Calculated properties

marcasite-type ruthenium diarsenide [Pnnm] was studied in DFT (PBE), where its frequency of the lowest Γ-point optical mode (negative values denote imaginary frequencies) equals 124.6 1/cm. SnSiO4 [Cmmm] (biaxially strained by +1% in the (010) plane, cell otherwise fixed) was studied in rigid-ion Morse (force field), where its frequency of the lowest Γ-point optical mode (negative values denote imaginary frequencies) equals -238.1 1/cm.